DFT results

methylated amorphous SiO2 (a model of SiOCH), with 2.8 Si-CH3 and 1.4 OH per nm², reaction C-H* + RuO4 → C-(RuO4·H)* at a full inhibitor layer of butyltrihydroxysilane (bound by Si(nBu)(OH)3 → SiC4H11O3* + H*; 2.8 per nm²), less one molecule per cell,, 1.45 nm² cell, gas at 10 Pa / transition-state theory on HSE06-D3(BJ)//r2SCAN+rVV10 (remark: not checked against measurements; its electronic state is in doubt; one patch of a glass that a learned potential made; the slab may have a lower form; with estimated vibrations) / log10 of the site-normalised net rate (s⁻¹) at 150 °C, parallel reactions not considered: -6.0 / log10 of the site-normalised net rate (s⁻¹) at 250 °C, parallel reactions not considered: -5.0 / log10 of the site-normalised net rate (s⁻¹) at 350 °C, parallel reactions not considered: -4.3